First-principles data

AuLiMgSn in #216, free holes by HSE06 + spin-orbit coupling => 600 K Seebeck coefficient when doped to 1e+18 carriers per cubic centimeter -1 uV/K, 600 K Seebeck coefficient when doped to 1e+19 carriers per cubic centimeter -1 uV/K, 600 K Seebeck coefficient when doped to 1e+20 carriers per cubic centimeter -1 uV/K, 600 K Seebeck coefficient when doped to 1e+21 carriers per cubic centimeter 2 uV/K
ordered BeSn0.5Si0.5P2 in #82, free holes by r²SCAN + spin-orbit coupling => 900 K Seebeck coefficient when doped to 1e+18 carriers per cubic centimeter 649 uV/K, 900 K Seebeck coefficient when doped to 1e+19 carriers per cubic centimeter 455 uV/K, 900 K Seebeck coefficient when doped to 1e+20 carriers per cubic centimeter 267 uV/K, 900 K Seebeck coefficient when doped to 1e+21 carriers per cubic centimeter 120 uV/K
BaHfOS2 in #123 by r²SCAN + spin-orbit coupling => number density of carriers of each sign without doping at 900 K 1e+16 cm⁻³
Mg2SeS in R-3m, at 300 K by r²SCAN => frequency at 50% cumulative lattice thermal conductivity 86 1/cm, frequency at 90% cumulative lattice thermal conductivity 218 1/cm
CsS8Sc5 in #12, at 300 K by r²SCAN => phonon thermal conductivity (κ_ph) 2.9 W m-1 K-1, monoisotopic lattice thermal conductivity 2.9 W m-1 K-1, lattice thermal conductivity κ_L for 100 nm grains 2.3 W m-1 K-1, lattice component of thermal diffusivity 1.8 mm²/s, volumetric heat capacity at constant volume 1.62 MJ/(m³ K), heat-capacity-weighted anharmonic phonon linewidth as a percentage of frequency 2.0
AlBi2FeO6 in #146 by r²SCAN+U and HSE06 => elastic stiffness constant C11 260 GPa, elastic stiffness constant C12 121 GPa, elastic stiffness constant C13 43.5 GPa, elastic stiffness constant C33 187 GPa, elastic stiffness constant C44 41.4 GPa, elastic stiffness constant C14 29.2 GPa
AsRuTe in #14, electrons in the conduction band by HSE06 + spin-orbit coupling => 900 K Seebeck coefficient when doped to 1e+18 carriers per cubic centimeter -757 uV/K, 900 K Seebeck coefficient when doped to 1e+19 carriers per cubic centimeter -559 uV/K, 900 K Seebeck coefficient when doped to 1e+20 carriers per cubic centimeter -363 uV/K, 900 K Seebeck coefficient when doped to 1e+21 carriers per cubic centimeter -182 uV/K
Bi3S6Sb in #11, electrons in the conduction band by HSE06 + spin-orbit coupling => (PF/τ)_max (300 K) 5.6 ×10¹⁰ W/(m K² s), (PF/τ)_max (600 K) 10 ×10¹⁰ W/(m K² s), (PF/τ)_max (900 K) 14 ×10¹⁰ W/(m K² s)
delafossite AgO2Sc in #166 by r²SCAN => strongest IR peak position 344 1/cm, intensity of the strongest IR band 2228 km/mol, sum of IR intensities 3255 km/mol, ω_LO,max 689 1/cm
HKNO2P in #148 by r²SCAN => Fröhlich α (electrons) 3.25, polaronic binding energy of a conduction electron 143 meV, conduction-band polaron mass 1.0 m0, average energy of the polar longitudinal-optic modes 42 meV
NH4VO(PO4)·H2O in #4 by r²SCAN+U+rVV10 => specific heat at constant volume at 298 K 0.952 J g⁻¹ K⁻¹
MgZn7O8 in Cm by r²SCAN => directionally averaged linear thermal expansion coefficient α_L at 100 K -0.5 ppm/°C, directionally averaged linear thermal expansion coefficient α_L at 200 K 2.3 ppm/°C, directionally averaged linear thermal expansion coefficient α_L at 300 K 4.0 ppm/°C, directionally averaged linear thermal expansion coefficient α_L at 400 K 5.0 ppm/°C, directionally averaged linear thermal expansion coefficient α_L at 500 K 5.5 ppm/°C, directionally averaged linear thermal expansion coefficient α_L at 700 K 5.9 ppm/°C
Al2Bi2O7Sr in #155 by r²SCAN (remark: signs depend on the cell's orientation) => SHG tensor component d11 4.27 pm/V
AgHg2InTe4 in I-42m by r²SCAN+rVV10 => r.m.s. amplitude of thermal vibration of Te along the c-axis at T = 298 K 0.145 Å, 298 K rms displacement ⟨u_⊥c²⟩^(1/2) of tellurium atoms 0.144 Å
ScPdGa in Pnma by r²SCAN => maximum phonon frequency 267 1/cm, phonon band center 152 1/cm, Θ_D from the first moment of the phonon DOS 292 K, widest phononic band gap 0 1/cm, ZPVE 28.3 meV per atom, specific heat at constant volume at 298 K 0.322 J g⁻¹ K⁻¹
Cl9Rb3Ru2 in #194 by r²SCAN+rVV10 => maximum phonon frequency 351 1/cm, phonon band center 166 1/cm, Θ_D from the first moment of the phonon DOS 318 K, widest phononic band gap 32 1/cm, ZPVE 30.8 meV per atom, specific heat at constant volume at 298 K 0.419 J g⁻¹ K⁻¹
anti-Ruddlesden–Popper Ca4As2O in I4/mmm, holes by r²SCAN + spin-orbit coupling => 300 K Seebeck coefficient when doped to 1e+18 carriers per cubic centimeter 485 uV/K, 300 K Seebeck coefficient when doped to 1e+19 carriers per cubic centimeter 292 uV/K, 300 K Seebeck coefficient when doped to 1e+20 carriers per cubic centimeter 123 uV/K, 300 K Seebeck coefficient when doped to 1e+21 carriers per cubic centimeter 46 uV/K
MnPtS4 in C2/m, at 600 K by r²SCAN+rVV10 => κ_L along a in a single 100 nm grain 3.0 W m-1 K-1, intragrain lattice thermal conductivity along b for a grain size of 100 nm 20 W m-1 K-1, κ_L along c in a single 100 nm grain 11 W m-1 K-1
monoclinic CoSb2 in P21/c, electrons by HSE06 + spin-orbit coupling => 300 K Seebeck coefficient when doped to 1e+18 carriers per cubic centimeter 8 uV/K, 300 K Seebeck coefficient when doped to 1e+19 carriers per cubic centimeter 7 uV/K, 300 K Seebeck coefficient when doped to 1e+20 carriers per cubic centimeter -3 uV/K, 300 K Seebeck coefficient when doped to 1e+21 carriers per cubic centimeter -46 uV/K
double perovskite ErMoO6Sr2 by r²SCAN+U => root mean square displacement (RMSD) of Sr along the crystallographic a axis at 298 K 0.088 Å, root-mean-square displacement of strontium atoms along b at 298 K 0.092 Å, r.m.s. amplitude of thermal vibration of Sr along the c-axis at T = 298 K 0.088 Å, root mean square displacement (RMSD) of Er along the crystallographic a axis at 298 K 0.061 Å, root-mean-square displacement of erbium atoms along b at 298 K 0.062 Å, r.m.s. amplitude of thermal vibration of Er along the c-axis at T = 298 K 0.062 Å
B2BaMnO5 in #14, at 600 K by r²SCAN+U => lattice thermal conductivity κ_L in the a direction 1.5 W m-1 K-1, lattice thermal conductivity along the b axis 1.5 W m-1 K-1, phonon thermal conductivity parallel to c 1.3 W m-1 K-1
chalcopyrite BCuSe2 by r²SCAN => rms atomic displacement of copper per Cartesian direction at 0 K 0.048 Å, rms atomic displacement of boron per Cartesian direction at 0 K 0.059 Å, rms atomic displacement of selenium per Cartesian direction at 0 K 0.037 Å
BiGaTe in #6 by r²SCAN => refractive index for light polarized at θ = 75° from z and φ = 0° from x 2.960, refractive index for light polarized at θ = 15° from z and φ = 180° from x 3.054, n (E ∥ b) 3.464
B7Na3O12 in #2 by r²SCAN => Fröhlich α (electrons) 2.82, polaronic binding energy of a conduction electron 218 meV, conduction-band polaron mass 1.2 m0, valence-band Fröhlich constant 11.3, average energy of the polar longitudinal-optic modes 74 meV